DFT results

Calculations on heavily gallium-doped 3C-SiC (F-43m, doping concentration 1.5×10²¹ cm⁻³, 3.12% C-site substitution) (periodic charge-neutral doping, pristine r2SCAN lattice constants, SOC not included) with LAK on r²SCAN geometries (remark: not checked against measurements; the valence band edge is ill-defined) yield a calculated mean energy of the majority-spin Ga p level in the gap (above the valence band edge) of 0.80 eV, a calculated bottom of the majority-spin Ga p level in the gap (above the valence band edge) of 0.48 eV, a calculated top of the majority-spin Ga p level in the gap (above the valence band edge) of 1.05 eV, a filling of the majority-spin Ga p level in the gap of 100 % and a share on Ga of the majority-spin Ga p level in the gap of 30 %.

With TASK on r²SCAN geometries, we obtain for heavily gallium-doped 4H-SiC (P6_3mc) with 1.56% carbon-site substitution (7.6×10²⁰ cm⁻³) (neutral dopant in a periodic supercell, hexagonal site with 4 Si neighbors, undoped r2SCAN lattice parameters, 3m site symmetry, without SOC) (remark: not checked against measurements; another form is close in energy, and other methods may prefer it) a calculated mean energy of the majority-spin Ga p level in the gap (above the valence band edge) of 0.87 eV, a calculated bottom of the majority-spin Ga p level in the gap (above the valence band edge) of 0.64 eV, a calculated top of the majority-spin Ga p level in the gap (above the valence band edge) of 1.14 eV, a filling of the majority-spin Ga p level in the gap of 100 % and a share on Ga of the majority-spin Ga p level in the gap of 30 %.

Calculations on Ga-substituted 4H-SiC (P63mc, 6.25% of C atoms replaced, dopant density 3.0×10²¹ cm⁻³) (neutral dopant in a periodic supercell, hexagonal site with 4 Si neighbors, undoped r2SCAN lattice parameters, 3m site symmetry, without SOC) with LAK on r²SCAN geometries (remark: not checked against measurements; another form is close in energy, and other methods may prefer it; the valence band edge is ill-defined) yield a calculated mean energy of the majority-spin Ga p level in the gap (above the valence band edge) of 0.50 eV, a calculated bottom of the majority-spin Ga p level in the gap (above the valence band edge) of -0.79 eV, a calculated top of the majority-spin Ga p level in the gap (above the valence band edge) of 1.24 eV, a filling of the majority-spin Ga p level in the gap of 100 % and a share on Ga of the majority-spin Ga p level in the gap of 33 %.

Calculations on heavily gallium-doped 3C-SiC (F-43m, doping concentration 1.8×10²¹ cm⁻³, 3.7% C-site substitution) (periodic charge-neutral doping, pristine r2SCAN lattice constants, SOC not included) with TASK on r²SCAN geometries (remark: not checked against measurements; the valence band edge is ill-defined) yield a calculated mean energy of the majority-spin Ga p level in the gap (above the valence band edge) of 0.88 eV, a calculated bottom of the majority-spin Ga p level in the gap (above the valence band edge) of -0.080 eV, a calculated top of the majority-spin Ga p level in the gap (above the valence band edge) of 1.52 eV, a filling of the majority-spin Ga p level in the gap of 98 % and a share on Ga of the majority-spin Ga p level in the gap of 32 %.